DFT results

- ScTi$_{2}$Fe$_{3}$ (P4/mmm): SevenNet-l3i5 (machine-learned potential) bulk modulus 150 GPa
- Fe7Pt (I4/mmm): r2SCAN meta-GGA bulk modulus 195 GPa
- W$_{2}$CoPt$_{9}$ (P4/mmm): DFT (PBEsol) bulk modulus 287 GPa
- Ba2EuSb2 (P-3m1, trigonal): DFT (PBEsol) bulk modulus 29 GPa
- Ta$_{2}$Mo$_{5}$Co (Pmmm): EAM (force field) bulk modulus 221 GPa
- Rh$_{7}$Cd (Fm$\bar{3}$m): PET-OMat-S (machine-learned potential) bulk modulus 209 GPa
- BaSbAsO$_{6}$ (P$\bar{3}$1m): MACE-MPA-0 (machine-learned potential) bulk modulus 90 GPa
- PtAl (R-3m), on the lattice of PtCu: DFT (PBEsol) bulk modulus 292 GPa